Computed values

| crystal | symmetry | system | method | remark | result |
|---|---|---|---|---|---|
| a-InGaZnO<sub>4</sub> at a low density of 5.53 g/cm³ | - | O atom (bonded to 1 In and 2 Ga; 2.76 Å from the defect) (the lower in coupling of 2 such) at an O vacancy holding two H (charge +2; as one H on metal and a hydroxyl; the missing O was bonded to 2 In, 1 Ga and 1 Zn; nearest metals Ga at 1.7 Å, Zn at 2.0 Å, In at 2.6 Å, In at 2.9 Å and Ga at 3.1 Å) | r2SCAN meta-GGA | such values missed their lab check; a learned potential made the glass | C_Q(¹⁷O) 5.62 MHz; η (EFG) 0.58 |
| gas-phase DEA pathway from LaH<sub>2</sub>(NH<sub>2</sub>) to the fragment anion NH<sub>2</sub>⁻ and its neutral counterpart LaH<sub>2</sub> | - | - | CCSD(T)//ωB97X-D3(BJ) | not checked against measurements | thermodynamic threshold energy at 0 K 3.46 eV |
| gas-phase dissociative electron attachment e⁻ + PhNHMe → C6H6N⁻ (SMILES [NH]c1ccccc1) + CH3 | - | parent molecule: N-methylaniline | B2GP-PLYP-D3(BJ)//ωB97X-D3(BJ) | not checked against measurements | thermodynamic threshold energy at 0 K 1.46 eV |
| the reaction (Cp)* → cyclo[CCHCHCHCH]* + H* on W(110) | - | - | RPBE//rev-vdW-DF2 | - | energy barrier for the surface reaction from the adsorbed initial state 0.94 eV |
| Al-terminated CsCl-type NiAl(111) under a thin melt-quenched Al2O3 layer | - | 51 atoms/nm² layer, averaged over 2 samples, 128 Å² surface cell | LAK + Boltzmann transport | the same calculation in r2SCAN missed its lab check on pure metals; a learned potential made the layer | diffuse scattering fraction 1 - p (0 for specular scattering) 0.823; dρ/d(1/t) per surface in the thick-film limit 13.05 μΩ cm nm |
| a-In-Ga-O (cation ratio In:Ga = 1:1) | - | In atom (bonded to 7 O; 3.38 Å from the defect) at interstitial H (charge +1; as a hydroxyl; nearest metals In at 2.6 Å, In at 2.7 Å, In at 2.7 Å, In at 3.0 Å and Ga at 3.0 Å) | LAK on r2SCAN geometries | such values missed their lab check, which had only other elements; a learned potential made the glass; includes a lasting rearrangement of the glass | C_Q(¹¹⁵In) 166 MHz |
| amorphous WO<sub>3</sub> surface bearing 4.1 OH groups per square nanometer, a model of the native oxide on W metal | - | reaction Mo(NtBu)2(NMe2)2 → Mo(NtBu)2(NMe2)* + NMe2* (Mo(NtBu)2(NMe2)2 = bis(tert-butylimido)bis(dimethylamido)molybdenum), 1.46 nm² periodic slab, gas held at 10 Pa | transition-state theory on HSE06-D3(BJ)//r2SCAN+rVV10 | r2SCAN+rVV10 missed its lab check on sticking probabilities; a lower path may exist; one patch of a glass that a learned potential made; with estimated vibrations | log10(k/s⁻¹) from the adsorbed state at 250 °C 10.8 |
| the reaction AlCl* → Al* + Cl* on Al/Ir-terminated IrAl(110) | - | - | rev-vdW-DF2 | this method missed its lab check | energy barrier for the surface reaction from the adsorbed initial state 1.14 eV; E<sub>TS</sub> − E(gas-phase reactant) -2.19 eV |
| unsupported (001) nanosheet comprising 6 cationic layers of m-HfO<sub>2</sub> (P21/c) | - | each surface carrying 1 added HCl per 26 Å² | HSE06 on r2SCAN+rVV10 geometries | not checked against measurements; sensitive to the arrangement of H | abs(E<sub>vac</sub>(top face) − E<sub>vac</sub>(bottom face)) 0.00 eV; IP − IP_bare (each from the bulk valence band edge and averaged over both faces) 0.15 eV |
| Si<sub>0.5</sub>Ge<sub>0.5</sub>(100)-(2×1) with its dimer atoms each bearing one H | - | etch step (*Si)2(*SiH)GeH + HF(g) → (*Si)(*SiH)GeHF + *SiH (HF breaking the Ge-Si back bond), Ge site with initial d(Ge–H) = 1.54 Å and d(Ge–Si) = 2.40, 2.41, 2.44 Å, 1.22 nm² supercell | RPBE//r2SCAN+rVV10 | not checked against measurements; one random arrangement of the alloy | reactant adsorption energy before reaction (negative means binding) 0.04 eV; reaction energy relative to the separated reactants 0.56 eV |
| diamond cubic silicon | Fd-3m | B-Te pair (B<sub>Si</sub>–Te<sub>Si</sub>), charge 0, Cs but nearly C3v symmetry, local vibrational mode: the 2nd highest of 2 | r2SCAN meta-GGA | - | fraction of the mode's kinetic energy localized on the defect's B atom 0.79; kinetic energy fraction of the mode localized on a Si neighbor at 2.08 Å from the defect B 0.12; higher of the kinetic energy distribution (KED) fractions for the 2 silicon atoms 2.07 Å from the defect's boron 0.04; mode KE fraction on one Si at 2.07 Å from defect B (lower of 2 values) 0.04; displacement angle θ relative to ⟨111⟩ (defect B) 20 degrees |
| the gas-phase dissociative ionization e⁻ + SiMe2(SH) → SiMe(SH) + CH3⁺ + 2 e⁻ | - | - | r2SCAN-D4//ωB97X-D3(BJ) | not checked against measurements | thermodynamic threshold energy at 0 K 12.44 eV |
| freestanding ZrO<sub>2</sub> membrane with (101) faces and 8 cation layers, derived from the polar oIII polymorph (Pca2_1) | - | polar along c, each face carrying 3 H<sub>2</sub>O per 37 Å² surface cell | r2SCAN+rVV10 | not checked against measurements; it may have no barrier to the lower form; only metastable | average M–O_3c bond length on the negative polar face 2.11 Å; mean atoms-in-molecules (AIM) charge per O atom bonded to 3 cations at the negative (P−) polar face -1.32 e; mean M–(μ_1-OH) distance on the P− side 2.07 Å; average Bader charge q<sub>B</sub> of OH attached to 1 cation on the negatively polarised face -0.67 e; mean metal–OH distance for OH bonded to 2 metal atoms at the negative polar face 2.17 Å; average Bader charge q<sub>B</sub> of OH bridging 2 cations on the negatively polarised face -0.69 e |
| an isolated pair of neutral Fe and Bi atoms | - | lowest electronic state found, spin-unrestricted | scalar-relativistic r2SCAN | - | N↑ − N↓ at 1.4 Å separation 3; N↑ − N↓ at 1.5 Å separation 3; N↑ − N↓ at 2 Å separation 5; N↑ − N↓ at 2.2 Å separation 5; N↑ − N↓ at 2.4 Å separation 5 |
| OH-terminated amorphous SiO<sub>2</sub> (4.1 OH nm⁻²) | - | reaction [C4H12NSi]* + Ru(acac)2(CO)2 → [C4H12NSi]Ru(acac)2(CO)* + CO (Ru(acac)2(CO)2 = bis(acetylacetonato)dicarbonylruthenium) at a full inhibitor layer of bis(dimethylamino)dimethylsilane (bound by SiMe2(NMe2)2 + H* → SiC4H12N* + C2H7N; 2.1 per nm²), less one molecule per cell,, 1.45 nm² periodic slab, gas held at 10 Pa | transition-state theory on ωB97M-V//r2SCAN+rVV10 | not checked against measurements; one patch of a glass that a learned potential made; the reference layer relaxed to a lower form; the slab has a lower form; with estimated vibrations | log10(k/s⁻¹) from the adsorbed state at 250 °C -8.8 |
| Al substituting for Sc at the Σ3 (112)[1-10] symmetric tilt grain boundary in L12 Al3Sc | - | one antisite atom per 1.64 nm² | DFT (PBEsol) | not checked against measurements | ΔE<sub>seg</sub> for the lowest-energy segregation site, bulk Al<sub>3</sub>Sc substitutional reference (negative = attractive) -1.68 eV |
| single copper adatom on Mo(110) whose surface layer is a quarter Ag | - | - | r2SCAN+rVV10 | this method missed its lab check on metal adatoms; the added element's arrangement is assumed | E<sub>b</sub> of the adatom relative to the free atom (negative = bound) -3.789 eV |
| bare NiSi(010), in the setting Pnma, whose b is the shortest axis | - | O atom (bonded to C) of intact adsorbed CO, coverage 0.89 per nm² | PBEsol ΔSCF on r2SCAN+rVV10 geometries | its lab check passed, but had no case like this; the thin slab distorts; the surface is metastable, as it has a lower form | Fermi-referenced O 1s XPS binding energy calibrated to a single measured peak 532.80 eV |
| graphite(0001) | - | one impact of a neutral 48 eV Ar atom, incident along the normal, aimed at a point 0.1 Å from the highest C atom, on a line that passes 0.10 Å from C at the top and 1.36 Å from C at the top, slab at 0 K, depths below the host's highest atom, negative above it | r2SCAN molecular dynamics | one trajectory, not a mean | instantaneous slab kinetic energy (t = 0.9 fs) 0.00 eV; instantaneous slab kinetic energy (t = 5.1 fs) 0.00 eV; instantaneous slab kinetic energy (t = 9.4 fs) 0.03 eV; instantaneous slab kinetic energy (t = 14 fs) 0.85 eV; instantaneous slab kinetic energy (t = 18.3 fs) 7.72 eV; instantaneous slab kinetic energy (t = 20.5 fs) 16.17 eV |
| a-Ga-Zn-O (cation ratio Ga:Zn = 1:2) | - | Zn atom (bonded to 4 O; 3.66 Å from the defect) at interstitial H (charge +1; as a hydroxyl; nearest metals Zn at 2.5 Å, Zn at 2.7 Å, Zn at 2.8 Å, Ga at 2.8 Å and Ga at 3.1 Å) | LAK on r2SCAN geometries | such values missed their lab check; a learned potential made the glass; includes a lasting rearrangement of the glass | ⁶⁷Zn quadrupole coupling constant (C_Q) -17.7 MHz |
| O-adsorbed Cu(100) (θ = 23.7 O/nm², initially adsorbate-free surface) | - | reaction H2O(g) → O(surface) + H2(g), simulation cell with a 1.01 nm² cross-section parallel to the surface | rev-vdW-DF2//r2SCAN+rVV10 | r2SCAN+rVV10 missed its lab check; a rebuilt layer, which a real surface needn't reach; its electronic state is in doubt; r2SCAN+rVV10's magnetism here may be an artefact | mean energy of reaction for building up this coverage from zero 1.03 eV |
| clean (0001) facet of Co | - | reaction Hf(NMe2)4 → C8H23HfN4* + H* (by C-H scission; Hf(NMe2)4 = tetrakis(dimethylamido)hafnium) at a full inhibitor layer of 3-hexyne (bound by hexyne → C6H9* + ½ H2; 3.4 per nm²), less one molecule per cell,, 1.47 nm² periodic slab, gas held at 10 Pa | transition-state theory on optB88-vdW//r2SCAN+rVV10 | not checked against measurements; with estimated vibrations | Arrhenius activation energy at 250 °C, relative to the adsorbed state 0.96 eV; log10(k/s⁻¹) from the adsorbed state at 250 °C 0.6; log10 of the reverse rate constant in s⁻¹ at 250 °C 8.7; log10 of the reaction probability at 250 °C -9.5 |
| O-site N dopant in amorphous InGaZnO (In/Ga/Zn = 2/2/1) | - | O site with d(O–Ga) = 1.79 Å and d(O–In) = 2.10, 2.12 Å in the defect-free cell | DD-PBE0 | a learned potential made the glass; not checked against measurements, and a related check on crystals missed; one site in one model | (+/-) thermodynamic transition level below the conduction band edge 1.55 eV; (+/-) thermodynamic transition level above the valence band edge 2.15 eV |
| (Zn, V) co-doped layered hexagonal AlN with 33.3% Zn and 16.7% V on the cation sites, layers held flat | - | cell and ions relaxed to zero stress, single Al<sub>24</sub>Zn<sub>16</sub>V<sub>8</sub>N<sub>48</sub> SQS cell | HSE06 on r2SCAN+rVV10 geometries | not checked against measurements | energy above the wurtzite phase 191.1 meV per formula unit |
| wurtzite AlN with 8.33% Zn and 8.33% Ge on the cation sublattice | - | unstressed single-domain crystal, disorder represented by a single Al<sub>40</sub>Zn<sub>4</sub>Ge<sub>4</sub>N<sub>48</sub> quasirandom cell | r2SCAN+rVV10 | not checked against measurements | stiffness tensor element c<sub>11</sub> 389 GPa; stiffness tensor element c<sub>12</sub> 137 GPa; stiffness tensor element c<sub>13</sub> 105 GPa; stiffness tensor element c<sub>33</sub> 377 GPa; stiffness tensor element c<sub>44</sub> 113 GPa |
| HCl adsorbed on Ru(0001) precovered with 6.9 Cl per nm² | - | 1.02 nm² cell | RPBE//rev-vdW-DF2 | the same calculation in rev-vdW-DF2 missed its lab check on clean surfaces; an adsorbed state may be short-lived | adsorption energy ΔE<sub>ads</sub> (exothermic negative) 0.02 eV |
| reactant complex of the gas-phase reaction MoO2Br2 + SiH(OSiH3)3 → MoO2(Si(OSiH3)3)Br + HBr | - | singlet; second reactant: a molecular model of a hydride; surface modeled: silica | ωB97M-V//ωB97X-D3(BJ) | not checked against measurements | relative enthalpy at 298 K (vs. separated reactants) -32.4 kJ mol⁻¹ |
| SiGe (F-43m) with Tl on 6.25% of the Ge sites (1.5×10²¹ cm⁻³) | - | ordered alloy, periodic array of neutral dopants, at the undoped r2SCAN lattice, no spin-orbit coupling | HSE06 on r2SCAN geometries | not checked against measurements | no. of itinerant holes per dopant atom 1; computed host E<sub>g</sub> without dopants 1.091 eV |
| bare TiN (100) substrate | - | surface N atom (bonded to 5 Ti, and to Hf of the adsorbate; 0.1 Å above the adsorbate-free surface's top heavy atom) beside the adsorbed product of the step HfCp(NMe2)3 → Hf(C5H5)(NMe2)2* + NMe2*, surface coverage 0.86 nm⁻² | r2SCAN on r2SCAN+rVV10 geometries | the program warned about the relaxation's electronic state; the product may have lower forms | net Bader charge of the nitrogen atom in the ground state -1.91 e; Q<sub>Bader</sub> of N (final state, incl. core-hole charge) -1.57 e |
| ionizing electron–SbCl<sub>3</sub>(PH<sub>3</sub>) collision producing SbCl<sub>3</sub> + PH<sub>3</sub>⁺ + 2e in the gas phase | - | - | r2SCAN-D4//ωB97X-D3(BJ) | not checked against measurements | thermodynamic threshold energy at 0 K 9.84 eV |
| cubic ruthenium aluminide | Pm-3m | [001] step on the (110) surface, unreconstructed single-layer step, vicinal (320) surface, terrace width 10.5 Å, second most stable edge termination in PBEsol at mid-range chemical potentials, lowest-coordinated atom Ru (CN 8), deficit of 0.5 Al atoms per period relative to bulk and terraces, for the Ru atom with CN 8 (cutoff 3.09 Å) | DFT (PBEsol) | - | outward displacement from the bulk position normal to the vicinal surface -0.22 Å; mean bond strain with respect to the bulk crystal -2.0 %; ε<sub>d</sub> − E<sub>F</sub> (occupied states only) -1.85 eV |
| H2O adsorbed on fluorinated MgO(111), with 13.1 bridging F per nm² | - | coverage 1.09 per nm², intact | RPBE-D3//r2SCAN+rVV10 | not checked against measurements | adsorbate binding energy E<sub>b</sub> (more negative = stronger binding) -0.12 eV |